Computed values

crystal  symmetry  method  result
BaCo2Ge2  No. 139  r2SCAN + spin-orbit coupling  MAE per unit volume 0.33 MJ/m³; magnetocrystalline anisotropy energy 0.10 meV per magnetic atom
Co3Pd3Pt2  Cmmm  r2SCAN + spin-orbit coupling  MAE per unit volume 1.87 MJ/m³; magnetocrystalline anisotropy energy 0.43 meV per magnetic atom; magnetocrystalline anisotropy field μ₀H_A 5.6 T; hardness parameter κ 1.82; theoretical maximum energy product 141 kJ/m³